r2SCAN meta-GGA predicts that YTaSn (P4/nmm) has a site-projected magnetic moment of Y of 0.20 μ_B and a site-projected magnetic moment of Ta of 0.05 μ_B.
r2SCAN+U predicts that Mn2Cm2O7 (Fd-3m) has a site-projected magnetic moment of Mn of 2.89 μ_B and a Cm local moment mCm of 6.17 μ_B.
r2SCAN meta-GGA gives LaFe6Ga6 (Immm) a site-projected magnetic moment of La of -0.15 μ_B.
r2SCAN+U predicts that Cs₃PuBr₆ (P2₁/c) has a site-projected magnetic moment of Pu of 4.81 μ_B.
r2SCAN+U gives Mn2Fe(PO4)3 (C2/c) a site-projected magnetic moment of Mn of 3.28 μ_B and a site-projected magnetic moment of Fe of -4.02 μ_B.
r2SCAN meta-GGA predicts that CuP₃O₉ (P2₁2₁2₁) has a site-projected magnetic moment of Cu of 1.14 μ_B.
r2SCAN meta-GGA gives Fe₄Ni (Fmmm) a site-projected magnetic moment of Ni of 0.81 μ_B.
r2SCAN meta-GGA predicts that ScTi6Ge4 (R-3m) has a site-projected magnetic moment of Ti of 0.76 μ_B.
r2SCAN meta-GGA gives Ti₂Mn₅AlB₂ (P4/mbm) a site-projected magnetic moment of Ti of -0.69 μ_B, a site-projected magnetic moment of Al of -0.05 μ_B and a site-projected magnetic moment of B of -0.16 μ_B.
r2SCAN meta-GGA predicts that TlAgPuS₃ (Cmcm) has a site-projected magnetic moment of Ag of -0.04 μ_B and a site-projected magnetic moment of Pu of 4.11 μ_B.
r2SCAN meta-GGA gives Fe₁₀Al₆B (P3̄1m) a site-projected magnetic moment of Al of -0.11 μ_B and a site-projected magnetic moment of B of -0.19 μ_B.
r2SCAN+U gives Ag₂Mn₂Fe(PO₄)₃ (C2) a site-projected magnetic moment of Fe of -3.99 μ_B.
r2SCAN+rVV10 gives RbNa2NpCl6 (R3) a site-projected magnetic moment of Np of 3.70 μ_B.
r2SCAN meta-GGA gives TiV4Cr (P4/mmm) a site-projected magnetic moment of Ti of 0.09 μ_B.
r2SCAN meta-GGA gives Nb₆GaSb (Pm3̄) a site-projected magnetic moment of Nb of 0.09 μ_B.
r2SCAN+U gives RbMgPuCl₆ (P3̄1c) a site-projected magnetic moment of Pu of 4.72 μ_B.
r2SCAN meta-GGA predicts that Fe4Ni5 (Immm) has a site-projected magnetic moment of Fe of 2.99 μ_B.
r2SCAN+rVV10 predicts that CsNa₂PuI₆ (R3) has a site-projected magnetic moment of Pu of 4.93 μ_B.
r2SCAN meta-GGA gives Ba₄RhO₆ (I4/mmm) a site-projected magnetic moment of Rh of 0.54 μ_B.
r2SCAN+rVV10 predicts that C₁₈H₂₂CuN₄O₈S₂ (P1̄) has a site-projected magnetic moment of Cu of 0.61 μ_B.
r2SCAN meta-GGA predicts that Na₃Np₂TaN₆ (C2/m) has a site-projected magnetic moment of Ta of 0.03 μ_B.
r2SCAN meta-GGA gives RhPt₅ (C2/m) a site-projected magnetic moment of Rh of 1.10 μ_B.
r2SCAN+rVV10 predicts that PuHCl₅ (C2/c) has a site-projected magnetic moment of Pu of 3.88 μ_B.
r2SCAN meta-GGA gives V₆Fe₅Ni (Immm) a site-projected magnetic moment of Ni of -0.51 μ_B.
r2SCAN meta-GGA predicts that matlockite-type europium oxychloride has a site-projected magnetic moment of Eu of 6.00 μ_B and a site-projected magnetic moment of O of -0.17 μ_B.
r2SCAN meta-GGA predicts that Cu₃MnSe₄ (I4̄2m) has a site-projected magnetic moment of Mn of 3.73 μ_B and a site-projected magnetic moment of Se of -0.18 μ_B.
r2SCAN+rVV10 predicts that BaRhBiSb (P4/nmm) has a site-projected magnetic moment of Rh of 0.27 μ_B.
r2SCAN meta-GGA predicts that K₂Li₂IrO₄ (C2/m) has a site-projected magnetic moment of Ir of 0.48 μ_B.
r2SCAN meta-GGA gives Fe₂Rh₅Al (Pbam) a site-projected magnetic moment of Fe of 3.41 μ_B and a site-projected magnetic moment of Al of -0.06 μ_B.
r2SCAN meta-GGA predicts that ScFe₃Rh₄ (P4/mmm) has a site-projected magnetic moment of Sc of -0.10 μ_B and a site-projected magnetic moment of Rh of 0.88 μ_B.
r2SCAN meta-GGA gives GdBiV₂O₈ (I4̄m2) a site-projected magnetic moment of Gd of 6.88 μ_B.
r2SCAN meta-GGA predicts that Eu₃Pd₂ (R3̄) has a site-projected magnetic moment of Pd of -0.06 μ_B.